DFT results

Compound & Symmetry & Case & Theory & Remark & Result \\
\hline
Mo3FePtN & P213 & - & DFT (r2SCAN) & - & bulk modulus B 279 GPa \\
La3Ru2Zn & P4/mmm & - & DFT (r2SCAN) & - & first-neighbor distance r(La–Ru) 3.03 angstrom; first-neighbor distance r(La–Zn) 3.28 angstrom \\
NdPaSe4 & C2/m & - & r2SCAN+rVV10 & - & formation energy per atom -1.74 eV atom⁻¹ \\
ordered AgI$_{0.25}$Br$_{0.75}$ & No. 121 & - & r2SCAN+rVV10 & - & energy above the ground-state hull 63 meV per atom; E$_{coh}$ 2.65 eV atom⁻¹; ρ 5.38 g/cc; SOC-corrected formation energy -0.323 eV atom⁻¹ \\
IrCr & No. 65 & - & DFT (r2SCAN) & - & shortest Cr–Cr bond length 2.39 angstrom; first-neighbor distance r(Cr–Ir) 2.61 angstrom \\
zincblende BePo & No. 216 & - & hybrid DFT (HSE06) & - & computed band gap 2.24 eV \\
HgCuLi$_{2}$F$_{6}$ & No. 14 & - & r2SCAN shifted to the HSE06 gap & - & refractive index in the long-wavelength limit 1.57; electronic contribution to the dielectric constant 2.47; index of refraction at 589 nm 1.59; birefringence in the long-wavelength limit 0.034; optical birefringence at 589 nm 0.036; Abbe number (ν$_{d}$) 46 \\
Zr$_{3}$PoCl$_{7}$ & No. 1 & - & r2SCAN+rVV10 & - & first-neighbor distance r(Zr–Cl) 2.53 angstrom; first-neighbor distance r(Zr–Po) 2.89 angstrom \\
IrTi$_{6}$N & No. 2 & - & DFT (r2SCAN) & - & first-neighbor distance r(Ti–N) 2.00 angstrom; first-neighbor distance r(Ti–Ir) 2.49 angstrom \\
C$_{7}$H$_{14}$O$_{6}$P$_{2}$ & No. 15 & - & r2SCAN+rVV10 & - & electron effective mass in a direction tilted 14 degrees from the perpendicular to the ab plane 0.75 m0; electron effective mass at 14° from the a axis 1.4 m0; effective electron mass in the b direction 1.7 m0 \\
K$_{2}$(H$_{6}$TeO$_{6}$)(NO$_{3}$)$_{2}$·2H$_{2}$O & No. 14 & - & DFT (r2SCAN) & - & computed direct band gap with SOC 3.96 eV \\
Pt$_{2}$MgSr$_{2}$ & No. 71 & - & DFT (r2SCAN) & - & C$_{44}$ 24.4 GPa; C$_{55}$ 31.2 GPa; C$_{66}$ 35.1 GPa \\
Y3Mn2Fe7 & R-3m & - & DFT (r2SCAN) & - & g(E$_{F}$) 0.40 per eV per atom \\
PtC$_{6}$N$_{4}$H$_{12}$Cl$_{2}$ & No. 2 & - & r2SCAN+rVV10 & - & electron DOS effective mass 10 m0; N$_{c}$ at 300 K 8.2e+20 cm^-3; energy distance from the lowest conduction band to the next 0.39 eV; hole effective mass m$_{p}$* 3.1 m0; valence-band density-of-states effective mass 7.3 m0; effective density of states in the valence band at 300 K 4.9e+20 cm^-3 \\
AgNi$_{3}$Y$_{2}$Ge$_{4}$ & No. 115 & - & DFT (r2SCAN) & - & 4s-projected electron count per Ge site in the occupied bands 1.4; DOS-weighted average of E − E$_{F}$ over occupied Ge 4s states -9.20 eV; 4p-projected electron count per Ge site in the occupied bands 3.1; DOS-weighted average of E − E$_{F}$ over occupied Ge 4p states -3.49 eV \\
Rh$_{4}$SrP$_{2}$ & No. 136 & - & DFT (r2SCAN) & - & plasma frequency 4.16 eV; root mean square (RMS) electron velocity on the Fermi surface 4.75 ×10⁵ m/s; product of electrical resistivity ρ and carrier mean free path λ 13.8 ×10⁻¹⁶ Ω m²; minimum plasma frequency 3.07 eV; maximum plasma frequency 5.75 eV; figure of merit ρλ along the optimal transport axis 7.33 ×10⁻¹⁶ Ω m² \\
FeLaN$_{3}$ & No. 2 & - & hybrid DFT (HSE06) & - & computed band gap 0.54 eV \\
AuAg$_{2}$Sb & No. 123 & - & hybrid DFT (HSE06) & - & computed band gap 0.00 eV \\
Zn$_{2}$Ir$_{2}$NiCoTa$_{2}$ & No. 115 & 193Ir Mössbauer spectrum & DFT (r2SCAN) & - & mean isomer shift δ with respect to metallic iridium 1.33 mm/s \\
Cs2NpV3F12 & R-3m & - & r2SCAN+U & - & first-neighbor distance r(V–F) 2.01 angstrom; first-neighbor distance r(Np–F) 2.38 angstrom; first-neighbor distance r(Cs–F) 2.92 angstrom \\
AgSb$_{3}$S$_{5}$ & No. 12 & - & DFT (r2SCAN) & - & linear pressure coefficient of E$_{g}$ 0.4 meV/GPa; computed change in band gap per unit volumetric strain -0.01 eV; computed dE_g^dir/d ln V 0.15 eV; hydrostatic bulk modulus 34.8 GPa \\
PtScSi$_{2}$ & No. 63 & - & DFT (r2SCAN) & metallic, and in good metals electrons carry most of the heat & K/G 2.60; speed of longitudinal sound waves 5.43 km/s; v$_{t}$ 2.74 km/s; average acoustic velocity 3.07 km/s; θ$_{Debye}$ 358 K; minimal lattice thermal conductivity (k$_{min}$) 0.93 W/(m K) \\
Ta$_{5}$Ti$_{5}$P$_{6}$ & No. 38 & - & DFT (r2SCAN) & - & plasma frequency 1.90 eV; root mean square (RMS) electron velocity on the Fermi surface 1.85 ×10⁵ m/s; product of electrical resistivity ρ and carrier mean free path λ 28.1 ×10⁻¹⁶ Ω m²; minimum plasma frequency 1.74 eV; maximum plasma frequency 2.13 eV; figure of merit ρλ along the optimal transport axis 22.6 ×10⁻¹⁶ Ω m² \\
Pr3InO & Pm-3m, No. 221 & - & DFT (r2SCAN) & - & bulk modulus B 77 GPa \\
Ag$_{2}$Te$_{4}$O$_{11}$ & No. 2 & - & DFT (r2SCAN) & - & C$_{24}$ 6.5 GPa; C$_{25}$ -2.0 GPa; C$_{26}$ -15.1 GPa; C$_{34}$ -6.4 GPa; C$_{35}$ 9.4 GPa; C$_{36}$ 0.4 GPa \\
GaCuNiMn & No. 216 & - & DFT (r2SCAN) & - & 3d-projected electron count per Mn site in the occupied bands 5.6; DOS-weighted average of E − E$_{F}$ over occupied Mn 3d states -3.02 eV; 3d-projected electron count per Ni site in the occupied bands 8.9; DOS-weighted average of E − E$_{F}$ over occupied Ni 3d states -2.02 eV; 3d-projected electron count per Cu site in the occupied bands 9.7; DOS-weighted average of E − E$_{F}$ over occupied Cu 3d states -3.68 eV \\
RhCuSr$_{2}$O$_{6}$ & No. 87 & - & DFT (r2SCAN) & - & maximum ρλ over the transport axes 50.1 ×10⁻¹⁶ Ω m²; transport spin polarization -100 % \\
CsCl-type RhLu & - & - & DFT (r2SCAN) & - & formation energy per atom -1.02 eV atom⁻¹ \\
Ir$_{3}$NiSi$_{2}$ & No. 115 & - & DFT (r2SCAN) & - & imaginary dielectric function ε$_{2}$ (interband only) at 0.5 eV 89; imaginary dielectric function ε$_{2}$ (interband only) at 0.75 eV 55; imaginary dielectric function ε$_{2}$ (interband only) at 1 eV 28; imaginary dielectric function ε$_{2}$ (interband only) at 1.25 eV 17; imaginary dielectric function ε$_{2}$ (interband only) at 1.5 eV 14; imaginary dielectric function ε$_{2}$ (interband only) at 2 eV 12 \\
Sc$_{6}$P$_{2}$N & No. 14 & - & DFT (r2SCAN) & - & modulus of rigidity (G) 62.2 GPa; modulus of elasticity in tension 153 GPa; ν 0.23; ρ 3.51 g/cc; hydrostatic bulk modulus 91.5 GPa; elastic anisotropy index Aᵁ 0.39 \\
UOs4P12 & Im-3, No. 204 & - & DFT (r2SCAN) & - & shortest P–P bond length 2.31 angstrom; first-neighbor distance r(Os–P) 2.35 angstrom; first-neighbor distance r(U–P) 3.09 angstrom \\
SnCuYTe$_{2}$Se & No. 63 & - & r2SCAN+rVV10 & - & volume 26.1 Å3/atom \\